Computed values

r2SCAN+rVV10 predicts that LaCuGeTe3 in Cmcm, no. 63 has an enthalpy of formation of -0.8 eV/atom.
r2SCAN predicts that IrBeAl in P4/nmm has a density of 10.44 g/cc, a decomposition energy (negative if stable) of 200 meV per atom, an E_coh of 5.47 eV/atom and a N(EF) of 0.15 per eV per atom.